DFT results

Formula, Space group, Case, Theory, Remark, Work function [eV]
PdNiSn, -, "(010) film, about 9 Å thick (on the ordered crystal's own axes), with Cu for the outermost Pd", r2SCAN, -, 4.5
tetragonal scandium cobalt nickel germanide (ScCoNiGe₂), "I-4m2, tetragonal", "(100) facet, 7.6 Å thick layer", LDA, -, 4.1
rhombohedral intermetallic BaAgZn₂, "R3m, rhombohedral", "(11-20) facet, 4.5 Å thick layer", r2SCAN+SOC, -, 2.8
tetragonal intermetallic AgCu₃, "P4/mmm, tetragonal", "(110) facet, 7.6 Å thick layer", r2SCAN, -, 4.4
TiZnGa, P63/mmc, "(11-20) surface, 6.3 Å film", PBEsol, -, 4.7
cubic intermetallic BaPtGa, "P2₁3, cubic", "(001) facet, 3.4 Å thick layer", r2SCAN, -, 2.9
rhombohedral platinum palladium silver boride (PtPdAgB), "R3m, rhombohedral", "(11-20) facet, 7.7 Å thick layer", r2SCAN+SOC, -, 4.9
intermetallic Ti₂VSn, -, "(110) surface slab, ≈12-Å-thick layer, indices in the ordered crystal's lattice basis", PBEsol, -, 4.5
SrLa2P, R3m, "(11-20) surface, 4.1 Å film", r2SCAN+rVV10+SOC, -, 2.5
orthorhombic calcium platinum germanide (Ca₂Pt₂Ge), "Fdd2, orthorhombic", "(100) facet, 9.7 Å thick layer", r2SCAN, -, 3.5
monoclinic niobium(III) oxide (Nb₂O₃), "C2/c, monoclinic", "(100) facet, 8.2 Å thick layer", r2SCAN+D3(BJ)-ATM, -, 4.2
orthorhombic calcium scandium oxide (Ca₂ScO₃), "Immm, orthorhombic", "(001) facet, 9.9 Å thick layer", r2SCAN, -, 3.4
rhombohedral hafnium zirconium nitride (Hf₂ZrN₂), "R3m, rhombohedral", "(11-20) facet, 8.0 Å thick layer", vdW-DF-cx, -, 2.9
Zr5TiC6, C2/m, "(100) surface, 13.8 Å film", r2SCAN+SOC, -, 3.9
HfTiNbN3, P3m1, "(11-20) surface, 7.7 Å film", BLYP, -, 2.7
PtPdNi2, -, "(11-20) film, about 8 Å thick, with Co for the outermost Pd", PBEsol, -, 4.8
tetragonal tantalum selenide (Ta₂Se), "P4/nmm, tetragonal", "two-dimensional structure, number of layers: 3", r2SCAN+D3(BJ), -, 3.7
hexagonal intermetallic Au₃Cu₃Ga, "P6₃/m, hexagonal", "(0001) facet, 11.2 Å thick layer", r2SCAN, -, 5.0
tetragonal Y₂NBi, "P4/nmm, tetragonal", "(100) facet, 6.8 Å thick layer", r2SCAN, -, 3.3
tetragonal intermetallic NiPt, "I4₁/amd, tetragonal", "(001) facet, 9.5 Å thick layer", HSE06, doubtful, 5.2
tetragonal cobalt distannide (CoSn₂), "I4/mcm, tetragonal", "(100) facet, 12.6 Å thick layer", r2SCAN+rVV10, -, 4.4
Zr2ZnN, Cmcm, "(001) surface, 4.4 Å film", r2SCAN, -, 3.3
tetragonal strontium silver gallium sulfide (SrAg₂GaS₄), "I-42m, tetragonal", "(100) facet, 13.5 Å thick layer", r2SCAN, -, 6.2
orthorhombic intermetallic V₃W₂Mo₃, "Immm, orthorhombic", "(010) facet, 10.9 Å thick layer", LDA, -, 4.6